r2SCAN meta-GGA gives hexagonal Au2Ga2ScZr (P-6m2, hexagonal) a wavelength (dip in reflectance) of 400 nm and a reflectance (dip in reflectance) of 43 %. r2SCAN meta-GGA gives LaAg4Au (F-43m) a wavelength (dip in reflectance) of 560 nm and a reflectance (dip in reflectance) of 46 %. r²SCAN+rVV10 gives cubic AuBiSb (P2_13, cubic) a wavelength (dip in reflectance) of 490 nm and a reflectance (dip in reflectance) of 64 %. r2SCAN meta-GGA predicts that orthorhombic LaSi4Sr2 (Immm, orthorhombic) has a wavelength (dip in reflectance) of 540 nm and a reflectance (dip in reflectance) of 31 %. r2SCAN meta-GGA gives orthorhombic CuGaTaZn (Pmmm, orthorhombic) a wavelength (dip in reflectance) of 610 nm and a reflectance (dip in reflectance) of 39 %. r2SCAN meta-GGA gives orthorhombic Al9Cu2Y3 (Immm, orthorhombic) a wavelength (dip in reflectance) of 480 nm and a reflectance (dip in reflectance) of 57 %. r2SCAN meta-GGA predicts that Sr3Ga4Ge2 (C2/m) has a wavelength (dip in reflectance) of 430 nm and a reflectance (dip in reflectance) of 43 %. r2SCAN meta-GGA predicts that SrZr3N4 (R-3m) has a wavelength (dip in reflectance) of 500 nm and a reflectance (dip in reflectance) of 11 %. r²SCAN+rVV10 gives tetragonal Ag2BiSbTe4 (I-4m2, tetragonal) a wavelength (dip in reflectance) of 570 nm and a reflectance (dip in reflectance) of 64 %. r2SCAN meta-GGA gives hexagonal FeGe2Sc6 (P-62m, hexagonal) a wavelength (dip in reflectance) of 400 nm and a reflectance (dip in reflectance) of 38 %. r2SCAN meta-GGA gives monoclinic IrSc3Si3 (C2/m, monoclinic) a wavelength (dip in reflectance) of 560 nm and a reflectance (dip in reflectance) of 41 %. r2SCAN meta-GGA predicts that Ti2VNi (P4/mmm) has a wavelength (dip in reflectance) of 460 nm and a reflectance (dip in reflectance) of 43 %. r2SCAN meta-GGA predicts that rhombohedral MgPdRh2Sc4 (R-3m, rhombohedral) has a wavelength (dip in reflectance) of 470 nm and a reflectance (dip in reflectance) of 33 %. r2SCAN meta-GGA gives hexagonal As2PtSc6 (P-62m, hexagonal) a wavelength (dip in reflectance) of 450 nm and a reflectance (dip in reflectance) of 34 %. r2SCAN meta-GGA gives rhombohedral AgYZn17 (R3m, rhombohedral) a wavelength (dip in reflectance) of 610 nm and a reflectance (dip in reflectance) of 67 %. r²SCAN+U predicts that A-site-ordered perovskite Cu3Mn4O12Th has a wavelength (dip in reflectance) of 580 nm and a reflectance (dip in reflectance) of 15 %. r2SCAN meta-GGA predicts that cubic Al2CRhTi3 (Fd-3m, cubic) has a wavelength (dip in reflectance) of 490 nm and a reflectance (dip in reflectance) of 45 %. r2SCAN meta-GGA gives tetragonal CoPt2Ti3 (P4/mmm, tetragonal) a wavelength (dip in reflectance) of 420 nm and a reflectance (dip in reflectance) of 46 %. r2SCAN meta-GGA predicts that tetragonal Ni2RhTa2 (P4/mbm, tetragonal) has a wavelength (dip in reflectance) of 520 nm and a reflectance (dip in reflectance) of 47 %. r2SCAN meta-GGA predicts that cubic FePd6Sc (Fm-3m, cubic) has a wavelength (dip in reflectance) of 720 nm and a reflectance (dip in reflectance) of 55 %. r2SCAN meta-GGA predicts that Nb5Si (Cmmm) has a wavelength (dip in reflectance) of 440 nm and a reflectance (dip in reflectance) of 51 %. r²SCAN+rVV10 gives cubic Ba3InO (Pm-3m, cubic) a wavelength (dip in reflectance) of 400 nm and a reflectance (dip in reflectance) of 23 %. r2SCAN meta-GGA gives orthorhombic La3P4Pd4 (Immm, orthorhombic) a wavelength (dip in reflectance) of 480 nm and a reflectance (dip in reflectance) of 37 %. r2SCAN meta-GGA predicts that tetragonal In2Mg4N (I4_1/amd, tetragonal) has a wavelength (dip in reflectance) of 660 nm and a reflectance (dip in reflectance) of 51 %.